monoclinic Fr₂Li₃I₄Br (space group No. 12) by SOGGA -> hole eff. mass (directional harmonic avg.) 0.937 m_e, Fr₂Li₃I₅–Fr₂Li₃Br₅ mixing energy (C2/m endmembers as reference) -6.941 meV/atom